Simulation summary

- AlScYN$_{3}$ (space group #156): PET-MAD-S 1.6 (machine-learned potential) formation enthalpy -1.74 eV/atom
- LiAlHf2O6 (space group Pmm2): MACE-MPA-0 (machine-learned potential) formation enthalpy -3.06 eV/atom
- InAg$_{2}$ (space group #194): r2SCAN formation enthalpy -0.01 eV/atom
- Ge2SeTe (space group Pmn21): LDA formation enthalpy -0.11 eV/atom